Computed values

DFT (PBEsol) gives wurtzite GaN with Lu on 33.3% of the cation sites ((0001) film at -1% biaxial strain, one quasi-random Ga32Lu16N48 cell, single domain) (remark: not checked against measurements) a stress-form piezoelectric constant (e33) of 1.40 C/m², a stress-form piezoelectric constant (e31) of -0.57 C/m², a stress-form piezoelectric constant (e15) of -0.34 C/m² and an e<sub>31</sub>,f of -1.29 C/m². ωB97X-D3(BJ) gives gaseous TeH(NHMe) (name: hydrido(methylamido)tellurium) a Hirshfeld charge of the tellurium atom of 0.11 e, a Hirshfeld net atomic charge of the lone H substituent at the central Te of -0.02 e and a Hirshfeld charge on the methylamido ligand of -0.09 e. ωB97M-V/SMD//B3LYP-D4 predicts that the aqueous-phase hydrolysis of the Si-O linkage by H<sub>3</sub>O⁺ in the SiF<sub>3</sub>-OSiF<sub>3</sub> cluster representing SiO<sub>2</sub> (associative attack at 1 molar etchant, with 3 more water molecules included explicitly) (remark: this method missed its lab check; the vibrations don't confirm a saddle; probably too high, as the hydronium must stay beside the bond) has an electronic energy of the first transition structure (Si–O formation accompanied by H transfer) measured from the reactants at infinite separation of -20.3 kJ mol⁻¹. r2SCAN ΔSCF on r2SCAN+rVV10 geometries gives a C atom (in C9H21O3Ti; bonded to 3 H and C; one of 6 alike) of the adsorbed product of the step O-H* + Ti(OiPr)4 → O-Ti(OiPr)3* + iPrOH on hydroxylated α-Al2O3(0001), with 15.3 bridging OH per nm² (coverage 0.73 per nm²) (remark: its lab check passed, but had no case like this; the product may have lower forms) a C 1s core-electron binding energy (CEBE) from the adsorbate-free substrate's vacuum level on a scale anchored to one measured line of 289.00 eV.